DFT results

Y4AlN3 in P63/mmc by DFT (r2SCAN) -> mean Bader basin volume (Y) 14.4 Å³, mean Bader basin volume (Al) 33.3 Å³, mean Bader basin volume (N) 16.3 Å³
VRe2O9 in Cmc21 by r2SCAN+U+rVV10 -> mean Bader charge (V) 2.17 e, mean Bader charge (Re) 2.99 e, mean Bader charge (O) -0.90 e